{"compound": "two-dimensional NbOCl2 monolayer with the NbOI2-type lattice", "system": "at -2% strain along the halogen-bridged axis with the other axis held, relaxed from a polar start", "method": "r²SCAN", "remark": "not checked against measurements", "2D stress along the metal-oxygen chain axis (positive if tensile) [N/m]": -0.11, "2D stress along the halogen-bridged axis (positive if tensile) [N/m]": -1.53}